First-principles data

Task: estimate the r²SCAN+rVV10 result for the reaction O-H* + W(NtBu)2(NMe2)2 → O-W(NtBu)(NHtBu)(NMe2)2* (addition across a double bond) on α-cristobalite SiO2(101) surface with 4.9 single silanol groups/nm² (simulation box cross-sectional area: 1.63 nm2).
Answer: energy of the slab's highest occupied state with respect to vacuum prior to reaction -8.31 eV, lowest unoccupied energy level of the starting slab with respect to vacuum -1.60 eV and change in the outward cell dipole on forming the adsorbed products, relative to the surface before the step 0.88 e Å